- MgSnN2 (P3m1), -0.8% biaxial strain in the (11-20) plane: PBE perpendicular strain ε⊥ along the (11-20) normal 0.600 %
- high quartz (silicon(IV) oxide), +1.5% (11-20) biaxial strain: PBE perpendicular strain ε⊥ along the (11-20) normal -1.536 %
- InBNSb (P3m1, no. 156), -0.75% (11-20) biaxial strain: PBEsol perpendicular strain ε⊥ along the (11-20) normal 0.425 %
- In4Ga3AlN8 (P3m1), -0.5% biaxial strain in the (11-20) plane: r2SCAN perpendicular strain ε⊥ along the (11-20) normal 0.413 %
- Sn (elemental tin) (P6_3/mmc, no. 194), -0.8% (11-20) biaxial strain: PBEsol perpendicular strain ε⊥ along the (11-20) normal 0.578 %
- HfZr5N6 (P-6m2, no. 187), +2.4% (11-20) biaxial strain: PBE perpendicular strain ε⊥ along the (11-20) normal -1.185 %
- NbCrAlC (P-6m2, no. 187), +0.8% (11-20) biaxial strain: r2SCAN perpendicular strain ε⊥ along the (11-20) normal -0.480 %
- InScO3 (P3m1), +2.4% biaxial strain in the (11-20) plane: r2SCAN perpendicular strain ε⊥ along the (11-20) normal -2.139 %
- Sr3ZrTi2O9 (P-3m1, no. 164), -0.75% (11-20) biaxial strain: PBEsol perpendicular strain ε⊥ along the (11-20) normal 0.528 %
- ScTaS2 (P-3m1, no. 164), +1.5% (11-20) biaxial strain: PBE perpendicular strain ε⊥ along the (11-20) normal -1.384 %
- stumpflite (PtSb), -1% (11-20) biaxial strain: PBE perpendicular strain ε⊥ along the (11-20) normal 1.175 %
- Ba2ZrTiS6 (P-3m1, no. 164), -1.2% (11-20) biaxial strain: PBEsol perpendicular strain ε⊥ along the (11-20) normal 0.695 %
- CuP2SbSe6 (P-31c), +1.6% biaxial strain in the (11-20) plane: PBE+D3(BJ) perpendicular strain ε⊥ along the (11-20) normal -1.041 %
- Ti3Mo3Co7 (R3m, no. 160), -0.75% (11-20) biaxial strain: r2SCAN perpendicular strain ε⊥ along the (11-20) normal 0.547 %
- PbGe (P6_3mc, no. 186), +1.5% (11-20) biaxial strain: r2SCAN perpendicular strain ε⊥ along the (11-20) normal -0.916 %
- RuPt (P-6m2, no. 187), +3% (11-20) biaxial strain: r2SCAN perpendicular strain ε⊥ along the (11-20) normal -2.489 %
- MgCd2ZnO4 (P3m1), -1% biaxial strain in the (11-20) plane: PBE perpendicular strain ε⊥ along the (11-20) normal 1.227 %
- Hg2Zn6S7Se (P3m1, no. 156), -2% (11-20) biaxial strain: PBE perpendicular strain ε⊥ along the (11-20) normal 1.931 %
- Ti7C3N4 (R3m, no. 160), +1.5% (11-20) biaxial strain: r2SCAN perpendicular strain ε⊥ along the (11-20) normal -0.771 %
- VBC (P-6m2, no. 187), +1.2% (11-20) biaxial strain: LDA perpendicular strain ε⊥ along the (11-20) normal -0.976 %
- α-trisilicon tetranitride, -1% (11-20) biaxial strain: PBEsol perpendicular strain ε⊥ along the (11-20) normal 0.697 %
- InAlO3 (R3c, no. 161), +1.5% (11-20) biaxial strain: PBEsol perpendicular strain ε⊥ along the (11-20) normal -1.006 %
- Li2TaNbO6 (R3, no. 146), +0.75% (11-20) biaxial strain: PBEsol perpendicular strain ε⊥ along the (11-20) normal -0.463 %
- Hg4S2SeTe (P3m1, no. 156), -2% (11-20) biaxial strain: PBE perpendicular strain ε⊥ along the (11-20) normal 2.315 %